DFT results

According to DFT (PBEsol), Ac₂BiLi₄Rb₂Sb₃ [Cm] has a bulk modulus of 25 GPa. At the r2SCAN meta-GGA level, a neutral O vacancy (next to 2 Pt and 1 Ru) in RuPtO4 [P21/c] (24-atom cell, from the pure elements) shows a formation energy of 2.63 eV. At the HSE06 hybrid DFT level, a neutral O interstitial in Y5Ag2In [I4/mcm] (32-atom cell, from the pure elements) (remark: doubtful: it includes the strain energy of another functional's geometry) shows a formation energy of -6.36 eV. At the r2SCAN meta-GGA level, Ca substituting for Ba (20-fold site) in BaPt3 [C2/m] (1 in 9) shows a lattice parameter a of 9.642 angstrom, a cell length b of 5.567 angstrom, a length of lattice vector c of 9.561 angstrom, a mean dopant-site bond length (CN = 20) of 3.428 angstrom and a change in cell volume per atom of -0.950 %. At the TM level, AlGaRu [Fdd2] shows a ΔH_mix relative to RuAl₂ (Fddd) and RuGa₂ (Fddd) of -16.86 meV per atom. At the HISS level, an Al₂Hf₃(100) slab [P4₂/mnm] (film 11.2 angstroms in thickness) shows a vacuum work function of 3.88 eV. According to HSEsol, a neutral missing Ir atom (v_Ir) in CuIr₂Ti [P4/mmm] (32 atoms/cell) has a DOS near EF (about ±0.4 eV) of 0.541 states/eV per atom. According to r2SCAN+D3(BJ)-ATM, an Al₃AsInP₃(010) slab [Cm] (film 7.9 angstroms in thickness) has a calculated energy band gap of 1.71 eV.